Computed values

Formula, Symmetry, System, observed, Method, Remark, Result
calcium iron rhenium oxide Ca₃Fe₂Re₂O₁₂, "P1, no. 1", -, -, r2SCAN+U, -, ρ_calc 5.83 g/cm³; energy relative to the most stable decomposition products 29 meV atom⁻¹
copper indium aluminum sulfide Cu₂InAlS₄, "I4̄, no. 82", -, -, Boltzmann equation in r2SCAN, -, "r2SCAN Boltzmann-transport lattice thermal conductivity anisotropy (highest/lowest direction) at 300 K 1.10; minimum principal component of κph(300 K) from the BTE at the r²SCAN level 5.88 W m⁻¹ K⁻¹; mean phonon Γ/ω (r2SCAN, 300 K) 3.6 %; average κL at 300 K (BTE, r2SCAN) 6.29 W m⁻¹ K⁻¹"
strontium niobium oxide Sr₅Nb₄O₁₅, "P3̄m1, no. 164", (011̄2) surface, -, r2SCAN, -, γ_surf 1.04 J m⁻²
CaGdHg₂ intermetallic, "Fm3̄m, no. 225", (211) surface, -, r2SCAN, -, vacuum work function 3.17 eV
palladium selenide PdSe, "P4₂/m, no. 84", (110) surface, -, r2SCAN, -, vacuum work function 5.47 eV
zirconium vanadium oxide ZrVO₄, "C2/c, no. 15", -, -, r2SCAN, -, maximum local magnetic moment 0.75 μB; magnetic polarization J 0.00 T; magnetic energy difference ΔE = E_other − EFM (lowest-energy other order) -1 meV per magnetic atom
GaZr3N2, P63/mmc, -, -, r2SCAN, -, ρ_calc 6.99 g/cm³; energy relative to the most stable decomposition products 65 meV atom⁻¹; cohesive energy (E_coh) 6.39 eV/atom; electronic DOS g(EF) 0.46 per eV per atom
SrCaMnO4, I4mm, (211) surface, -, r2SCAN+U, -, γ_surf 1.35 J m⁻²
iridium aluminum boride Ir₆Al₂B, "Fm3̄m, no. 225", -, -, r2SCAN, -, formation energy per atom -0.44 eV/atom
Hg₂GeSe₄, "I4̄, no. 82", -, -, "AMSET without the carriers' screening of phonons (r2SCAN's bands fitted to HSE06's, with spin-orbit coupling)", -, "μe (AMSET, 600 K) 134 cm2/V·s; AMSET power factor at 600 K and optimal electron doping 3.5 μW/(cm K²); AMSET-predicted Seebeck coefficient α at 600 K for 10¹⁹ cm⁻³ electron doping -142 μV/K; maximum figure of merit zT under electron doping at 600 K using an assumed lattice thermal conductivity 0.18; AMSET-calculated n-type mobility at 600 K along the axis with the second-highest mobility 138 cm2/V·s; inverse electron lifetime due to polar phonons in the impurity-free crystal at 600 K 93.5 per ps"
Mn₄Fe₂Ga₃ intermetallic, "I4/mmm, no. 139", (107) surface, -, r2SCAN, -, γ_surf 1.40 J m⁻²
CuZnGaSe3, Cm, -, -, r2SCAN+rVV10, -, magnetization M 0.00 μB per atom
MgTi₄Co₅ intermetallic, "P4/mmm, no. 123", (110) surface, -, r2SCAN, -, vacuum work function 4.25 eV
La6UO12, R-3, -, -, r2SCAN, -, "r2SCAN-BTE κl ∥ a at 300 K 4.13 W m⁻¹ K⁻¹; κL along b at 300 K (r2SCAN, phonon BTE) 4.13 W m⁻¹ K⁻¹; lattice thermal conductivity along the c axis at 300 K (BTE, r2SCAN) 5.01 W m⁻¹ K⁻¹; κ-weighted median phonon MFP (r2SCAN, BTE, 300 K) 44.4 nm; κL (avg., isotopically pure, 300 K, r2SCAN-BTE) 4.42 W m⁻¹ K⁻¹; relative weight of four-phonon processes in the scattering of heat-conducting phonons at 300 K (r2SCAN Boltzmann transport) 5.4 %"
CuMn₂(PO₄)₃, "P1̄, no. 2", -, -, r2SCAN, -, bulk modulus 72 GPa
Mg₃Al₂Si₃O₁₂, "Ia3̄d, no. 230", -, "bulk modulus = 173 GPa (pyrope garnet, adiabatic)", r2SCAN, -, bulk modulus 175 GPa
BaSrHfNbO₆, "F4̄3m, no. 216", (210) surface, -, r2SCAN, -, γ_surf 1.36 J m⁻²
sodium palladium oxide Na₃Pd₂O₄, "Cmcm, no. 63", (010) surface, -, r2SCAN, -, γ_surf 0.40 J m⁻²
corundum-type In₂O₃, "R3̄c, no. 167", "carriers: holes, level: amset-hse06, length: 16, thickness: 5, oxide: 1, gates: 2, supply: 0.7, off: -8", -, "DEVSIM, from AMSET on HSE06's bands", -, p-channel ION 243 μA/μm
Al2BiP, I-42d, -, -, r2SCAN+rVV10, -, "r2SCAN-BTE κl ∥ a at 300 K 24.11 W m⁻¹ K⁻¹; κL along b at 300 K (r2SCAN, phonon BTE) 24.11 W m⁻¹ K⁻¹; lattice thermal conductivity along the c axis at 300 K (BTE, r2SCAN) 20.39 W m⁻¹ K⁻¹; κ-weighted median phonon MFP (r2SCAN, BTE, 300 K) 754.1 nm; κL (avg., isotopically pure, 300 K, r2SCAN-BTE) 22.87 W m⁻¹ K⁻¹; relative weight of four-phonon processes in the scattering of heat-conducting phonons at 300 K (r2SCAN Boltzmann transport) 9.5 %"
copper aluminum telluride CuAl₅Te₈, "P4̄2m, no. 111", -, -, r2SCAN+rVV10, -, atomic volume 30.2 Å3/atom
NbW3, Fm-3m, -, -, "the Boltzmann equation for a metal (r2SCAN, scaled by Ziman's formula, with PBEsol's spin-orbit correction)", -, "resistivity due to phonon scattering at 77 K, calculated with Ziman's formula 0.65 μΩ cm"
copper nickel selenide CuNi₄Se₈, "F4̄3m, no. 216", (311) surface, -, r2SCAN, -, γ_surf 0.48 J m⁻²
Ag₂BeGeO₄, "I4̄, no. 82", -, -, HSE06, without LO-TO splitting, maximum zone-center phonon frequency (no LO-TO splitting) 817 cm-1